Mo5Ta3 in #123 by r²SCAN → density of states within about 0.2 eV of the Fermi level 0.469 states/eV per atom
Au3PdTa2 in #99 by MACE-MPA-0 (machine-learned potential) → volume 17.1 Å³/atom